Simulation summary

r²SCAN+rVV10 predicts that AgMgScI6 (silver magnesium scandium iodide) (space group #146) has an atomic volume of 34.8 Å3/atom. r²SCAN with spin-orbit coupling gives Pt2H (space group R3m) a r2SCAN mean spin splitting at E_F of 86 meV.